Formula  Space group  Case  Method  Surface energy [J m-2]
Ti₄TaMn (010)  C2/m, No. 12  thickness t = 6.6 Å  PET-OMat-S (machine-learned potential)  1.86